Simulation summary

Formula  Symmetry  Case  Functional  Result
CsKMoSe₄  P2₁/m  -  r²SCAN+rVV10  average volume per atom 33.2 Å³/atom
LaPu2O6  Immm  -  DFT-r2SCAN  calculated bandgap energy 0.00 eV
Hf2N  P42/mnm  -  DFT-r2SCAN  E_f -1.35 eV atom⁻¹
Ag₂TeSeS₂  Cc  -  r²SCAN+rVV10  CBM effective mass 0.61 m0
ScRhIr₂B₂  Cmmm  -  DFT-r2SCAN  3d orbital population per Sc atom (occupied states) 1.8; occupied Sc 3d band center relative to the Fermi level -2.36 eV; 4d orbital population per Rh atom (occupied states) 8.2; occupied Rh 4d band center relative to the Fermi level -3.71 eV; 5d orbital population per Ir atom (occupied states) 7.8; occupied Ir 5d band center relative to the Fermi level -4.12 eV
BaSrPdAu  Amm2  -  DFT-r2SCAN  main component V_zz of the EFG tensor at Ba -1.58 ×10²¹ V/m²; EFG asymmetry parameter η at the Ba site 0.40; magnitude of C_Q(Ba) 9.04 MHz; highest pure quadrupole resonance frequency of barium 4.64 MHz; main component V_zz of the EFG tensor at Sr -2.02 ×10²¹ V/m²; EFG asymmetry parameter η at the Sr site 0.41
Zn₃Ga₄Al₂  P3m1  -  DFT-r2SCAN  density of states at the Fermi level 0.34 per eV per atom
Sc₄Cu₂AuZn  R-3m  -  DFT-r2SCAN  main component V_zz of the EFG tensor at Cu 0.55 ×10²¹ V/m²; EFG asymmetry parameter η at the Cu site 0.00; magnitude of C_Q(Cu) 2.93 MHz; highest pure quadrupole resonance frequency of copper 1.46 MHz; main component V_zz of the EFG tensor at Zn -0.65 ×10²¹ V/m²; EFG asymmetry parameter η at the Zn site 0.00
In3Ga8Sn  R3m  119Sn Mössbauer spectrum  DFT-r2SCAN  Sn IS vs. CaSnO₃ or SnO₂ 3.02 mm/s; Sn quadrupole splitting -0.10 mm/s; main component V_zz of the EFG tensor at Sn 1.15 ×10²¹ V/m²; EFG asymmetry parameter η at the Sn site 0.00
YScSbSe  R3m  -  r²SCAN+rVV10  E_f -1.53 eV atom⁻¹
Rb2NaTl3Cl6  C2/m  -  r²SCAN+rVV10  main component V_zz of the EFG tensor at Rb 1.53 ×10²¹ V/m²; EFG asymmetry parameter η at the Rb site 0.74; magnitude of C_Q(Rb) 4.94 MHz; highest pure quadrupole resonance frequency of rubidium 2.69 MHz; main component V_zz of the EFG tensor at Na 0.50 ×10²¹ V/m²; EFG asymmetry parameter η at the Na site 0.31
RbLaO₂  R-3m  -  DFT-HSE06  calculated E_g^dir 4.86 eV; calculated energy gap including spin-orbit interaction 4.78 eV
Sr₂AuAl  P2₁/m  -  DFT-r2SCAN  E_f -0.51 eV atom⁻¹
Zr₆CN  P-31c  -  DFT-r2SCAN  average Bader volume per Zr atom 20.4 Å3; average Bader volume per C atom 15.1 Å3; average Bader volume per N atom 12.5 Å3
scandium oxyfluoride (ScOF)  Fddd  -  DFT-r2SCAN  average Bader volume per Sc atom 8.4 Å3; average Bader volume per O atom 13.2 Å3; average Bader volume per F atom 13.2 Å3
silver ferricyanide (Ag₃Fe(CN)₆)  P-31m  -  r²SCAN + SOC  Ag orbital magnetic moment (spin quantization axis along [1 0 0.05]) 0.002 μB; Fe orbital magnetic moment (spin quantization axis along [1 0 0.05]) 0.002 μB; Ag orbital magnetic moment (spin quantization axis along [120]) 0.004 μB; Fe orbital magnetic moment (spin quantization axis along [120]) 0.032 μB